CuAuMg₆Zn₄ [Imm2]
functional: optB86b-vdW
remark: doubtful: it includes the strain energy of another functional's geometry
mixing energy relative to AuMg₃Zn₂ and CuMg₃Zn₂ in the Amm2 structure: 6.088 meV per atom